{"compound": "ordered Ge0.5Si0.5O2", "space_group": "Cmmm, No. 65", "system": "-0.75% uniaxial strain parallel to [100]", "method": "PBE0@PBE", "calculated smallest direct gap [eV]": 5.848}
{"compound": "ZnGeCSe", "space_group": "I212121", "system": "+4.5% biaxial strain in the (100) plane", "method": "GGA-PBEsol", "energy relative to the unstrained cell [meV/atom]": 25.89, "mean in-plane stress, positive in tension [GPa]": 5.491}
{"compound": "chromium tantalum niobium carbide CrTaNbC3", "space_group": "I4mm, No. 107", "method": "SevenNet-l3i5 (machine-learned potential)", "bulk modulus [GPa]": 307}
{"compound": "BaSr2Hf3O9", "space_group": "P-3m1", "method": "AM05", "volume [Å³/atom]": 14}